Simulation summary

| Formula | Symmetry | System | Method | Remark | Result |
|---|---|---|---|---|---|
| Cu1 Sr1 | I4/mmm | - | MS-B86bl | - | energy of formation 0.0 eV per atom |
| Al5 Cu2 | R3̄m | -1.6% equibiaxial strain in (0001) | DFT-r2SCAN | - | lattice constant a 2.733 Å; lattice constant c 45.84 Å; density 4.403 g/cm³; mean distance to the nearest neighbour 2.627 Å; shortest distance from Cu to its first shell of neighbours 2.583 Å; longest distance from Cu to its first shell of neighbours 2.733 Å |
| wurtzite-stannite Cu2HgGeS4 | Pmn21 | +1.5% biaxial strain in the (010) plane | MACE-MPA-0 (machine-learned potential) | - | energy relative to the unstrained cell 2.924 meV/atom; mean in-plane stress, positive in tension 1.514 GPa |
| Hf2CS MAX phase | P63/mmc | -3% biaxial strain in the (0001) plane | DFT-r2SCAN | - | density of states within about 0.2 eV of the Fermi level 0.157 states/eV per atom; energy relative to the unstrained cell 32.08 meV/atom; mean in-plane stress, positive in tension -12.07 GPa |
| La2 O5 Se2 Ti2 | I4/mmm | - | DFT-r2SCAN | - | hole mass (harmonic mean over directions) 0.576 m_e; median energy of the optical transitions 5.366 eV |
| Cr1 N5 V1 W3 | R3m | 3 GPa | HSE12s | not the ground state | net moment 0.5 μB per atom |
| Pt1 V1 | P4/mmm | - | r2SCAN+SOC | - | computed band gap 0.0 eV |
| Ir2 Ru1 Si2 | P3̄m1 | - | PET-OMat-S (machine-learned potential) | without LO-TO splitting | top optical phonon 377 cm⁻¹ |